r2SCAN meta-GGA gives In₃AlNAs₃ (Cm, No. 8) a lowest ω_opt(Γ) (< 0 if imaginary) of 43.11 cm-1.
r2SCAN meta-GGA predicts that ScPtCuZn (F-43m) has a volumetric mass density of 10.03 g cm⁻³, a mean nearest-neighbour distance of 2.707 angstrom, a length of lattice vector a of 6.252 angstrom and an average nearest-neighbor distance at the 12-coordinate Cu site of 2.847 angstrom.
r2SCAN meta-GGA predicts that SrTiF₆ (R3̄m, No. 166) (-2.25% biaxial strain parallel to (0001)) (remark: doubtful: two programs disagree under PBEsol) has an ε(0) of 14.1.
r2SCAN+D3(BJ) gives InGaSTe (P3̄m1, No. 164) (-1.5% biaxial strain parallel to (0001)) an energy relative to the unstrained structure of 3.545 meV atom⁻¹ and a half-trace of the in-plane stress tensor (compression negative) of -1.388 GPa.